r²SCAN+rVV10 with HSE06 band edges gives the VN(100)/tetragonal PbTiO$_{3}$(100) interface (remark: this method failed a lab check: a barrier's change between two metals on one substrate) an n-type Schottky barrier of 0.38 eV and a p-type Schottky barrier of 2.48 eV.

r²SCAN+rVV10 with HSE06 band edges gives P-62m Pd2Si(11-21) on P3121 Te(10-10) (remark: this method failed a lab check: a barrier's change between two metals on one substrate) an n-type Schottky barrier of 0.25 eV and a p-type Schottky barrier of 0.16 eV.

r²SCAN+rVV10 with HSE06 band edges gives P63/mmc Co(10-11) on I4/mmm CaO2(001) (remark: this method failed a lab check: a barrier's change between two metals on one substrate) an n-type Schottky barrier of 4.33 eV and a p-type Schottky barrier of 0.78 eV.

r²SCAN with HSE06 band edges predicts that a film of ScRh$_{3}$ on CdZnTe$_{2}$(001) (remark: this method failed its lab check) has an n-type Schottky barrier of 0.48 eV and a p-type Schottky barrier of 0.99 eV.

r²SCAN with HSE06 band edges gives WP2 on CdSe(000-1) (remark: this method failed its lab check) an n-type Schottky barrier of 0.18 eV and a p-type Schottky barrier of 1.23 eV.

r²SCAN+rVV10 with HSE06 band edges gives Fm-3m ScSb(100) on P213 ZrOS(100) (remark: this method failed a lab check: a barrier's change between two metals on one substrate) an n-type Schottky barrier of 1.30 eV and a p-type Schottky barrier of 2.18 eV.

r²SCAN with HSE06 band edges gives a film of Er$_{3}$Si$_{5}$ on ZnS(110) (remark: this method failed a lab check: a barrier's change between two contacts on one III–V crystal; this method failed a lab check: a barrier's change between two nitrides or other such compounds on Si or Ge; 4f levels left out) an n-type Schottky barrier of 1.15 eV and a p-type Schottky barrier of 2.21 eV.

r²SCAN+rVV10 with HSE06 band edges gives the Ag$_{2}$F(10$\bar{1}$0)/tetragonal ZrO$_{2}$(001) interface (remark: this method failed a lab check: a barrier's change between two metals on one substrate) an n-type Schottky barrier of 2.79 eV and a p-type Schottky barrier of 2.90 eV.

r²SCAN with hybrid band edges gives amorphous Ta2O5 on 3C-SiC (remark: a learned potential made the glass; this method failed its lab check) a conduction band offset (Ta$_{2}$O$_{5}$ relative to 3C-SiC) of 1.154 eV and a valence band offset (barrier for holes) of 2.304 eV.

r²SCAN+rVV10 with HSE06 band edges predicts that the LaRh$_{2}$(110)/InAs(110) interface (remark: this method failed a lab check: a barrier's change between two metals on one substrate) has an n-type Schottky barrier of -0.29 eV and a p-type Schottky barrier of 0.58 eV.

r²SCAN+rVV10 with HSE06 band edges predicts that Cmcm ScGe(010) on Fmmm Rb2P3(011) (remark: this method failed a lab check: a barrier's change between two metals on one substrate) has an n-type Schottky barrier of 0.12 eV and a p-type Schottky barrier of 1.23 eV.

r²SCAN+rVV10 with HSE06 band edges predicts that the TaC(100)/Si$_{2}$CN$_{4}$(100) interface (remark: this method failed a lab check: a barrier's change between two metals on one substrate) has an n-type Schottky barrier of 2.76 eV and a p-type Schottky barrier of 3.01 eV.

r²SCAN+rVV10 with HSE06 band edges gives the Ta$_{2}$C(0001)/SrF$_{2}$(111) interface (remark: this method failed a lab check: a barrier's change between two metals on one substrate) an n-type Schottky barrier of 2.86 eV and a p-type Schottky barrier of 6.21 eV.

r²SCAN+rVV10 with HSE06 band edges predicts that Ni(111) on Hf-ended SrHfO3(101) (orthorhombic perovskite structure) has an n-type Schottky barrier of 2.97 eV.

r²SCAN with HSE06 band edges predicts that WGe2 on InAlP2(001) (remark: this method failed a lab check: a barrier's change between two contacts on one III–V crystal; this method failed a lab check: a barrier's change between two nitrides or other such compounds on Si or Ge) has an n-type Schottky barrier of 1.15 eV and a p-type Schottky barrier of 1.09 eV.

r²SCAN+rVV10 with HSE06 band edges predicts that the ZrTe$_{2}$(0001)/YAlO$_{3}$(110) interface (remark: this method failed a lab check: a barrier's change between two metals on one substrate) has an n-type Schottky barrier of 4.62 eV and a p-type Schottky barrier of 2.74 eV.

r²SCAN with hybrid band edges predicts that a film of amorphous B$_{0.9}$La$_{0.1}$O$_{1.5}$ on GaN (remark: a learned potential made the glass; this method failed a lab check: barrier for electrons) has a conduction band offset (B$_{0.9}$La$_{0.1}$O$_{1.5}$ relative to GaN) of 3.931 eV.

r²SCAN with HSE06 band edges gives a film of WSi$_{2}$ on Si(100), with interfacial Ir (remark: this method failed its lab check) an n-type Schottky barrier of 0.55 eV and a p-type Schottky barrier of 0.57 eV.

r²SCAN+rVV10 with HSE06 band edges predicts that the MnPt(001)/tetragonal PbTiO$_{3}$(100) interface (remark: this method failed a lab check: a barrier's change between two metals on one substrate) has an n-type Schottky barrier of 0.32 eV and a p-type Schottky barrier of 2.54 eV.

r²SCAN+rVV10 with HSE06 band edges gives the tetragonal Pt2Si(100)/tetragonal Cu2ZnGeS4(110) interface (remark: this method failed a lab check: a barrier's change between two metals on one substrate) an n-type Schottky barrier of 1.03 eV and a p-type Schottky barrier of 0.64 eV.

r²SCAN+rVV10 with HSE06 band edges gives the LaCuO$_{3}$(01$\bar{1}$2)/As$_{2}$Te$_{3}$(001) interface (remark: this method failed a lab check: a barrier's change between two metals on one substrate) an n-type Schottky barrier of 0.55 eV and a p-type Schottky barrier of 0.11 eV.

r²SCAN with HSE06 band edges gives LaH2 on 6H-SiC(0001) (remark: this method failed its lab check) an n-type Schottky barrier of 0.45 eV and a p-type Schottky barrier of 2.46 eV.

r²SCAN+rVV10 with HSE06 band edges predicts that the ZrTe(10$\bar{1}$0)/Si$_{3}$Ge(110) [diamond structure (100)] interface (remark: this method failed a lab check: a barrier's change between two metals on one substrate) has an n-type Schottky barrier of 0.38 eV and a p-type Schottky barrier of 0.45 eV.

r²SCAN with HSE06 band edges predicts that a film of CaSi on ZnO(10$\bar{1}$0) (remark: this method failed its lab check) has an n-type Schottky barrier of -0.21 eV and a p-type Schottky barrier of 2.71 eV.

r²SCAN+rVV10 with HSE06 band edges predicts that the Ru(10$\bar{1}$0)/CdZnTe$_{2}$(100) [zincblende (110)] interface (remark: this method failed a lab check: a barrier's change between two metals on one substrate) has an n-type Schottky barrier of 0.94 eV and a p-type Schottky barrier of 0.59 eV.

r²SCAN with HSE06 band edges gives a film of Mo$_{2}$N on c-BN(110) (remark: this method failed its lab check) an n-type Schottky barrier of 3.18 eV and a p-type Schottky barrier of 2.60 eV.

r²SCAN with HSE06 band edges predicts that a film of Ti$_{4}$P$_{3}$ on AlN(0001) (remark: this method failed its lab check) has an n-type Schottky barrier of 2.48 eV and a p-type Schottky barrier of 3.13 eV.

r²SCAN with HSE06 band edges predicts that a film of Nb$_{3}$Ir on In$_{2}$AsP(001) (remark: this method failed its lab check) has an n-type Schottky barrier of 0.00 eV and a p-type Schottky barrier of 0.75 eV.

r²SCAN with HSE06 band edges predicts that a film of Nb$_{3}$Ge on ZnO(10$\bar{1}$0) (remark: this method failed its lab check) has an n-type Schottky barrier of -0.38 eV and a p-type Schottky barrier of 2.88 eV.

r²SCAN with HSE06 band edges predicts that Ni2B on GaAs(110) (remark: this method failed its lab check) has an n-type Schottky barrier of 0.51 eV and a p-type Schottky barrier of 0.71 eV.

r²SCAN+rVV10 with HSE06 band edges predicts that CuAu(101) on InTaO4(−111) (wolframite structure) has an n-type Schottky barrier of 2.18 eV.

r²SCAN+rVV10 with HSE06 band edges predicts that Ti(0001)/SnO$_{2}$(110) (remark: the interface didn't stay intact) has an n-type Schottky barrier of -0.40 eV.